Calculated properties

At the r2SCAN+rVV10 level, the reaction S-S + HCl → S-Cl + H-S of one molecule with one S-S bond in GeS₂ (amorphous) (at one 2.06 Å bond picked as typical, with the attacked S bonded to 1 S and 1 Ge, and the leaving S to 1 S and 1 Ge at an angle of 95° to the bond, in the product) (remark: a learned potential made the glass) shows a Bader charge of the attacked S of -0.10 e, a Bader charge of the leaving S of -0.33 e, a Bader charge of the molecule's Cl of -0.25 e and a Bader charge of the transferred H of 0.04 e.